{"compound": "In-Ga-Zn oxide (amorphous, 1:1:4 metal atomic ratio)", "system": "48 Zn atoms, undefected host, quenched structure no. 4", "method": "HSE06 on r2SCAN geometries", "remark": "such values missed their lab check; a learned potential made the glass", "⁶⁷Zn C_Q magnitude averaged over all sites [MHz]": 22.0, "mean absolute ⁶⁷Zn quadrupolar coupling constant C_Q over the 42 sites coordinated by 4 O atoms [MHz]": 21.8, "mean absolute ⁶⁷Zn quadrupolar coupling constant C_Q over the 6 sites coordinated by 5 O atoms [MHz]": 23.0}
{"compound": "In-Ga-Zn oxide (amorphous, 1:3:6 metal atomic ratio)", "system": "42 Zn atoms, undefected host, quenched structure no. 2", "method": "r2SCAN meta-GGA", "remark": "such values missed their lab check; a learned potential made the glass", "⁶⁷Zn C_Q magnitude averaged over all sites [MHz]": 21.7, "mean absolute ⁶⁷Zn quadrupolar coupling constant C_Q over the 28 sites coordinated by 4 O atoms [MHz]": 22.2, "mean absolute ⁶⁷Zn quadrupolar coupling constant C_Q over the 12 sites coordinated by 5 O atoms [MHz]": 15.4}
{"compound": "low-density non-crystalline InGaZnO4 (mass density 5.24 g/cm³)", "system": "24 Zn atoms, undefected host, quenched structure no. 2", "method": "LAK on r2SCAN geometries", "remark": "such values missed their lab check; a learned potential made the glass", "⁶⁷Zn C_Q magnitude averaged over all sites [MHz]": 25.2, "mean absolute ⁶⁷Zn quadrupolar coupling constant C_Q over the 17 sites coordinated by 4 O atoms [MHz]": 26.4, "mean absolute ⁶⁷Zn quadrupolar coupling constant C_Q over the 7 sites coordinated by 5 O atoms [MHz]": 22.5}
{"compound": "In-Ga-Zn oxide (amorphous, 4:2:3 metal atomic ratio)", "system": "24 Zn atoms, undefected host, quenched structure no. 4", "method": "r2SCAN meta-GGA", "remark": "such values missed their lab check; a learned potential made the glass", "⁶⁷Zn C_Q magnitude averaged over all sites [MHz]": 22.7, "mean absolute ⁶⁷Zn quadrupolar coupling constant C_Q over the 20 sites coordinated by 4 O atoms [MHz]": 23.8, "mean absolute ⁶⁷Zn quadrupolar coupling constant C_Q over the 4 sites coordinated by 5 O atoms [MHz]": 17.0}